Simulation summary

Formula  Space group  Case  Theory  Remark  Result
SiH4 precursor or reactant on a dried a-SiO2 film surface with strained, exposed Si and 1.4 free OH/nm²  -  coverage 0.69 per nm², reacted: split into SiH3 (on O) and H (on Si), 1 Si-H bond opened  r²SCAN+rVV10  this method missed its lab check; one small patch, and a learned potential made the glass; the surface is metastable, as it has a lower form; other products may be lower  reactive adsorption energy from the gas (negative if exothermic) -1.49 eV
tailed-C7 adsorbed on Ru(10-15)  -  tailed-C7: a ring of six bare carbon atoms with a seventh on it  RPBE//rev-vdW-DF2  the same calculation in rev-vdW-DF2 missed its lab check  formation energy (against CH4(g) and H2(g)) 12.81 eV
diamond cubic Si  Fd-3m  Re on Si's site, charge -1  r2SCAN  -  on-site force constant of Re (in any direction) 22.0 eV/Å²
atomic O adsorbed on Rh(111) precovered with 6.0 CH3C per nm²  -  1.01 nm² cell  rev-vdW-DF2  this method missed its lab check on clean surfaces  formation energy (against H2O(g) and H2(g)) 0.48 eV; change in adsorption energy from the clean surface (positive if weaker) 0.27 eV
AlSb  F-43m  C on Al's site, charge +1, no free-carrier scattering, 1e20 defects/cm³  PBEsol (partly with r²SCAN force constants) + T-matrix and Boltzmann transport  the same calculation in r2SCAN missed its lab check on dopants that give free carriers  lattice thermal conductivity at 300 K (with only the defect's mass change) 39.7 W/(m K)
shorted MIM capacitor with a wurtzite Al0.67Sc0.33N(0001) dielectric and Pt(111) electrodes  -  8 cation planes thick, ordered alloy with zigzag chains of the rarer cation, fcc Pt strained to fit the film, abrupt single-domain model, with 1/3 H added for each outermost cation at its top interface, polarized away from the top interface, at the interface that the polarization points away from  r²SCAN+rVV10  not checked against measurements  areal density of contacts from the film's N to the electrode's Pt 7.2 per nm²; shortest length of contacts from the film's N to the electrode's Pt 2.10 Å; mean length of contacts from the film's N to the electrode's Pt 2.11 Å; areal density of contacts from the film's Sc to the electrode's Pt 14.5 per nm²; shortest length of contacts from the film's Sc to the electrode's Pt 2.78 Å; mean length of contacts from the film's Sc to the electrode's Pt 3.34 Å
hydrogen-free a-SiOC containing 9 at.% carbon (Si42C10O64 cell)  -  one Ne atom, guest stationary in the most stable position of one cell, its centre 2.92 Å from the nearest atom of the empty glass, nearest guest–host pair Ne–O at 2.92 Å  r²SCAN+rVV10  the glass is a bond-switching model  harmonic wavenumber of the guest with the glass held still (highest mode) 70 cm-1; harmonic wavenumber of the guest with the glass held still (2nd highest mode) 50 cm-1; harmonic wavenumber of the guest with the glass held still (3rd highest mode) 30 cm-1
gas-phase reaction In(NMe2)3 + NH3 → In(NH2)(NMe2)2 + HNMe2  -  -  transition-state theory on r²SCAN-D4//PBE0-D3(BJ)  not checked against measurements; the saddle lies below the separated products; the reactants first form a complex; the barrier from the reactants' complex may be much higher  log10 of the rate per molecule in s⁻¹ under 100 Pa of the co-reactant (200 °C) 5.6; log10 of the rate per molecule in s⁻¹ under 100 Pa of the co-reactant (300 °C) 5.0; log10 of the rate per molecule in s⁻¹ under 100 Pa of the co-reactant (400 °C) 4.7